The Pt_Ni defect (12-fold site) in Ni5SiZr (No. 123) (1 out of 20) was studied in LDA, where its density of states N(E) averaged over approximately E_F ± 0.4 eV equals 0.338 states/eV per atom.
Within r2SCAN, Ba2CaO9ScTi2 (No. 164) (remark: doubtful) is found to have a density of states N(E) averaged over approximately E_F ± 0.4 eV of 0.480 states/eV per atom.
Within HSE03, the V_Ir⁰ defect (next to 11 Ir and 1 Mn) in Ir8Mn (No. 139) (supercell size: 27 atoms) is found to have a density of states N(E) averaged over approximately E_F ± 0.4 eV of 0.715 states/eV per atom, a DOS spin polarization near E_F of 1.46 % and a maximum atom-resolved spin moment of 3.905 μB.
The Mg_Ti defect (site 2 of 2) in C2InPTi4 (No. 187) (1 out of 16) was studied in vdW-DF3-opt1, where its density of states N(E) averaged over approximately E_F ± 0.4 eV equals 0.515 states/eV per atom.
Within r2SCAN, AlAs3Ga7N5 (No. 1) is found to have a density of states N(E) averaged over approximately E_F ± 0.4 eV of 0.075 states/eV per atom.
A neutral Ni-on-Al antisite (site 3 of 9) in Pt5NiAl9 (P3m1) (45-atom cell) was studied in HSE12, where its density of states N(E) averaged over approximately E_F ± 0.4 eV equals 0.181 states/eV per atom.
The Ni_Rh defect in HfIrRhSc (No. 216) (1 out of 8) was studied in HSEsol, where its density of states N(E) averaged over approximately E_F ± 0.4 eV equals 0.471 states/eV per atom.
Within PBEsol, HfIrSn (No. 62) is found to have a density of states N(E) averaged over approximately E_F ± 0.4 eV of 0.469 states/eV per atom.
Within PBEsol, Ru substituting for Cr in rock-salt CrN (Fm-3m) (1 in 16) (remark: not the ground state) is found to have a density of states N(E) averaged over approximately E_F ± 0.4 eV of 0.991 states/eV per atom, a DOS spin polarization near E_F of 48.47 %, a total spin moment m_s of the cell of 29.43 μB and a maximum atom-resolved spin moment of 1.799 μB.
P substituting for N (site 5 of 7) in Hf3Zr3TiN7 (I4mm) (14.3% P) was studied in MS-PBEl, where its density of states N(E) averaged over approximately E_F ± 0.4 eV equals 0.344 states/eV per atom.
Within PBEsol, Lu substituting for Sc in La3Sc2Ge3 (P63/mcm) (1 in 8) is found to have a density of states N(E) averaged over approximately E_F ± 0.4 eV of 1.048 states/eV per atom.
Within BEEF-vdW, As3Sc4Te (No. 194) is found to have a density of states N(E) averaged over approximately E_F ± 0.4 eV of 0.330 states/eV per atom.